DFT results

r²SCAN predicts that hexagonal EuGaSn (P6₃/mmc, no. 194) has a calculated bandgap of 0.00 eV.

r²SCAN gives MgScAlO4 (P2/m) a crystallographic density D_x of 3.54 g cm⁻³, a decomposition energy (negative if stable) of 36 meV atom⁻¹ and a cohesive energy of the solid of 6.35 eV atom⁻¹.

the study of a defect (r2SCAN, against HSE06's band edges) gives a substitutional Fe impurity at the Si site in moissanite-6H (carborundum) a formation energy of the defect with the Fermi level at mid-gap, under growth conditions that favour it of 3.28 eV and a formation energy of the defect on its preferred site (Fermi level at midgap, most favourable chemical potentials) of 3.27 eV.

r2SCAN+rVV10 gives the (111) face of fcc cobalt metal (spin polarisation off) a surface energy σ of 3.20 J m-2. Experiment gives Co (Fm-3m) a mean surface energy of 2.282 J/m² (high temperature, near melting point).

r²SCAN gives the (112) face of tetragonal TiWNi₆ (P4/mmm, no. 123) a ΔE_ads of undissociated H₂S at the r²SCAN level of -1.09 eV.

r2SCANh gives Bi2NiO6 (P42/mnm) (remark: the magnetic order is undecided) a net magnetic moment μ of 0.00 μB per atom.

r2SCAN+rVV10 gives a neutral Se vacancy in CuNb4Se8 (P63/mmc) (Se-rich) an E_f of 2.88 eV.

r²SCAN predicts that monoclinic La₄CoSi₅O₁₈ (Pm, no. 6) has a crystallographic density D_x of 4.23 g cm⁻³, a decomposition energy (negative if stable) of 93 meV atom⁻¹ and a cohesive energy of the solid of 6.48 eV atom⁻¹.